When Rh(MeCp)(chd) adsorbed on Rh(211) precovered with 7.9 NH per nm² (1.78 nm² cell, chd: 1,3-cyclohexadiene) is calculated with optB88-vdW//rev-vdW-DF2 (remark: the same calculation in rev-vdW-DF2 missed its lab check on clean surfaces), the adsorption energy (negative if bound) is -1.22 eV.
We ran rev-vdW-DF2//r2SCAN+rVV10 on W(NtBu)2(NMe2)2 adsorbed on bare wurtzite ZnO(10-10) (molecular adsorption, coverage 0.54 nm⁻²) (remark: not checked against measurements) and found that its adsorption energy (negative if bound) is -2.79 eV.